Computed values

HISS+SOC gives the CaGeSeO$_{6}$ (11-20) surface (P312, no. 149) (7.3-Å-thick slab) an electron affinity of 3.98 eV.
HSE12 gives the (10-10) surface of KFeMo2O8 (P-3m1) (9.8 Å film) an electron affinity of 4.06 eV.